Task: estimate the r²SCAN result for Y2ZnSb4 in I-4m2, No. 119.
Answer: energy of formation -0.8 eV per atom

Task: estimate the r²SCAN+U result for Ca2CrWO6 in P-1.
Answer: net moment 0.0 μB per atom